DFT results

Formula  Symmetry  System  Method  Computed E_gap [eV]
InAu8  C2/m  (100) face, t_film = 12.9 Å  DFT-LDA  0.00
Ni2MgSi2  I4/mmm  -  HSE12s  0.00
Cu5Pt4Co  P-1  (001) face, t_film = 11.3 Å  hybrid DFT (HSE06)  0.00
Mg3HfNi4  P4/mmm  -  hybrid DFT (HSE06)  0.00